Simulation summary

According to HISS, the (001) surface of SnGe2 (space group I41/amd) (18.0 Å film, hydrogen-capped) (remark: doubtful: this k-mesh is coarse for a metal) has a conduction band minimum below the vacuum level of 4.02 eV.
At the vdW-DF2 level, tellurium substituting for antimony (site 1 of 2) in Cd2 Cs1 Rb1 Sb2 (space group #99) (1 in 8) shows a D(E) averaged from about 0.4 eV below to about 0.4 eV above EF of 0.106 states/eV per atom.
At the DFT (LDA) level, Se substituting for As (site 2 of 5) in InAl5As5Sb (space group Pm) (1 in 20) shows a theoretical largest spacing between adjacent energy levels near the Fermi level of 0.706 eV and a theoretical energy of the lowest unoccupied state relative to the highest occupied state of 0.000 eV.
According to vdW-DF-C09, a neutral Rh-on-S antisite (site 2 of 4) in kingstonite (Rh3S4) (space group C2/m) (42-atom cell) has a D(E) averaged from about 0.4 eV below to about 0.4 eV above EF of 0.344 states/eV per atom.
According to r2SCAN+rVV10, S substituting for Bi (8-fold site) in RuBi2O6 (space group C2/m) (1 in 8) has a D(E) averaged from about 0.4 eV below to about 0.4 eV above EF of 0.358 states/eV per atom.
At the SevenNet-0 (machine-learned potential) level, the (0001) facet of Au3 Ca1 Zn3 (space group #176) (10.5 Å film) shows a surface energy σ of 0.60 J m-2.
At the DFT-r2SCAN level, a neutral aluminum monovacancy in Al1 Ga1 In1 N3 (space group #156) (24-atom cell) shows a net μ_spin per cell of 3 Bohr magnetons and a maximum local spin moment of 0.593 Bohr magnetons.
According to DFT-r2SCAN, the (311) facet of L12 TaIr₃ (space group #221) (5.9 Å film) has a workfunction of 4.65 eV.
According to DFT-PBEsol, Al5 As1 Te4 (space group #71) has an atomic volume of 22.9 Å³ per atom.
At the DFT-r2SCAN level, gallium substituting for silicon (4-fold site) in Pt2 Pu1 Si2 (space group #129) (25% Ga) (remark: not the ground state) shows a D(E) averaged from about 0.4 eV below to about 0.4 eV above EF of 0.905 states/eV per atom, a spin polarisation of the electronic states near the Fermi level of 45.79 %, a net μ_spin per cell of 10.44 Bohr magnetons and a maximum local spin moment of 5.034 Bohr magnetons.
According to r2SCAN+rVV10, neutral antisite antimony on the manganese sublattice (site 2 of 2) in Mn3 Pd12 Sb1 (space group #123) (32-atom cell, from the pure elements) (remark: doubtful: it includes the strain energy of another functional's geometry) has a defect formation energy of -0.28 eV.
At the r2SCAN+SOC level, Ge substituting for Al (next to 2 Ag and 10 Al) in Ag5Al6 (space group C2/m) (1 in 18) shows a substitution energy of 0.56 eV.